Simulation summary

Formula; Space group; Case; Functional; Remark; Result; lab value
scandium aluminum germanide (ScAlGe); -; (100) thin film, about 8 Å thick, orientation given in the ordered crystal's axes, with gallium in place of the outermost aluminum; hybrid DFT (HSE06); -; E_vac − E_F 3.15 eV; -
LaY5Ta2O14; C2/m; far pair; hybrid DFT (HSE06); -; "computed widest gap in the density of states around E_F 5.278 eV; computed electronic gap between occupied and empty levels 5.278 eV; defect–defect interaction energy (negative if attractive) -0.030 eV"; -
WMo2S5Te; -; neutral S vacancy defect (site 5 of 5) in a sheet, 27-site supercell, all Δμ = 0 relative to the elemental phases; DFT (r2SCAN); -; formation enthalpy 3.01 eV; -
MgMnP; P4/nmm; Pb substituting for Mg, 1 in 8; hybrid DFT (HSE06); -; "near-Fermi-level density of states (DOS, window half-width ≈ 0.4 eV) 0.190 states/eV per atom; spin polarization P close to the Fermi level -91.59 %; cell spin magnetic moment 32 μ_B; maximum local spin moment 4.016 μ_B"; -
Ag3SI; R3; Br substituting for I, 1 in 9; DFT (PBEsol); -; energy of substitution -0.14 eV; -
AuInSn; F-43m; (110) surface, 11.7 Å film; DFT (r2SCAN); -; near-Fermi-level density of states (DOS, window half-width ≈ 0.2 eV) 0.430 states/eV per atom; -
PtAg; P4/nmm; (110) surface, 3.9 Å film; mBEEF; -; E_vac − E_F 5.18 eV; -
magnesium zinc sulfide (MgZn7S8); P3m1, trigonal; neutral Zn vacancy defect (site 1 of 3), 32-site supercell, all Δμ = 0 relative to the elemental phases; PBEsol+D3; -; formation enthalpy 4.26 eV; -
chalcopyrite CuBSe2; I-42d; Pd substituting for Cu, 25% Pd; DFT (r2SCAN); -; "lattice constant a 5.388 angstrom; c lattice constant 9.474 angstrom; average bond length at the dopant site (4 nearest neighbors) 2.459 angstrom; change in cell volume per atom 1.748 %"; -
calcium iron tungsten oxide (Ca2FeWO6); R3, rhombohedral; W-site Ta, 1-in-4 replacement; SOGGA; -; "near-Fermi-level density of states (DOS, window half-width ≈ 0.4 eV) 0.281 states/eV per atom; spin polarization P close to the Fermi level -99.66 %; cell spin magnetic moment 17 μ_B; maximum local spin moment 3.709 μ_B"; -
ScPtGaAl intermetallic; Cmc21, orthorhombic; -; hybrid DFT (HSE06); -; near-Fermi-level density of states (DOS, window half-width ≈ 0.2 eV) 0.283 states/eV per atom; -
Ca2ZnNAs; P4/mmm, tetragonal; As-site Si, 1-in-6 replacement; hybrid DFT (HSE06); -; energy of substitution 2.36 eV; -
Hf2Au3Cu intermetallic; P4mm, tetragonal; (110)-oriented surface, thickness t = 9.8 Å; HISS; doubtful; near-Fermi-level density of states (DOS, window half-width ≈ 0.2 eV) 0.179 states/eV per atom; -
Ga7As5Sb2; P1; -; r²SCAN+SOC; -; "computed widest gap in the density of states around E_F 0.357 eV; computed electronic gap between occupied and empty levels 0.357 eV"; -
Ta4WMo3 intermetallic; Pmmm, orthorhombic; neutral Ta vacancy defect (next to 4 Mo and 4 W), 32-site supercell, all Δμ = 0 relative to the elemental phases; DFT (PBEsol); -; formation enthalpy 4.96 eV; -
Fe3Al4 intermetallic; I4/mmm, tetragonal; Fe-site Zn (9-fold site), 1-in-15 replacement; MACE-MPA-0 (machine-learned potential); -; energy of substitution 0.62 eV; -
SrRhZnIn intermetallic; R3m, rhombohedral; -; DFT (PBEsol); -; volume per atom 23.6 A^3/atom; -
Sc2Cu2Sn intermetallic; P4/mbm, tetragonal; -; DFT (r2SCAN); -; volume per atom 17.8 A^3/atom; -
calcium iridate (CaIrO3); P6322, hexagonal; -; BLYP; -; near-Fermi-level density of states (DOS, window half-width ≈ 0.4 eV) 0.470 states/eV per atom; -
barium strontium lead telluride (Ba7SrPb2Te10); Amm2, orthorhombic; -; hybrid DFT (HSE06); -; "density 5.500 g/cm^3; mean nearest-neighbour (NN) spacing 3.396 angstrom; lattice constant a 6.917 angstrom; lattice constant b 6.918 angstrom; c lattice constant 34.57 angstrom; Sr–neighbour distance averaged over the 6 closest atoms 3.446 angstrom"; -
hafnium tungsten iridium oxide (Hf2WIrO8); Cmm2, orthorhombic; neutral Hf vacancy defect (site 1 of 2), 24-site supercell; AM05; -; near-Fermi-level density of states (DOS, window half-width ≈ 0.4 eV) 0.397 states/eV per atom; -
TaRu2Pt intermetallic; P4/mmm, tetragonal; neutral Ta antisite on the Pt site, 32-site supercell; DFT (PBEsol); -; near-Fermi-level density of states (DOS, window half-width ≈ 0.4 eV) 0.764 states/eV per atom; -
TaCo2Al; Fm-3m; Au substituting for Co, 1 in 16; DFT (r2SCAN); -; "lattice constant a 5.971 angstrom; average bond length at the dopant site (8 nearest neighbors) 2.682 angstrom; change in cell volume per atom 2.554 %"; -
Pu2Rh2In intermetallic; P4/mbm, tetragonal; (100)-oriented surface, thickness t = 3.7 Å; DFT (r2SCAN); -; magnetic moment per atom 2.19 μB per atom; -
Si4C3Ge; Pmn21; (100) surface, 8.0 Å film; hybrid DFT (HSE06); -; computed energy band gap 0.84 eV; -
Mg4Sc4Sn4PN11; P1, triclinic; near configuration; DFT (r2SCAN); doubtful: the reference from which the result counts may be unsound; defect–defect interaction energy (negative if attractive) 0.117 eV; -
tellurium (Te); Pm-3m, cubic; (111)-oriented surface, thickness t = 10.9 Å; DFT (PBEsol); doubtful; E_vac − E_F 5.30 eV; Te (P3121): work function 4.7 eV (polycrystal, preferred literature value)
Ga3Al3NAs5; Pm, monoclinic; neutral Al antisite on the As site (site 1 of 5), 24-site supercell; DFT (PBEsol); -; near-Fermi-level density of states (DOS, window half-width ≈ 0.4 eV) 0.182 states/eV per atom; -
wurtzstannite copper cadmium germanium sulfide; -; -; HISS; -; "computed widest gap in the density of states around E_F 2.217 eV; computed electronic gap between occupied and empty levels 2.217 eV"; band gap 2.05 eV (orthorhombic)
zinc nickel oxide (Zn3NiO4); Cmmm, orthorhombic; -; vdW-DF-cx+U+SOC; not the ground state; magnetic moment per atom 0.25 μB per atom; -
Ir2PtCo3 intermetallic; P4/mmm, tetragonal; -; rVV10; -; computed energy band gap 0.00 eV; -
Cd5SeTe4; I-4m2, tetragonal; -; PBEsol+D3; -; conduction-band effective mass 0.05 m0; -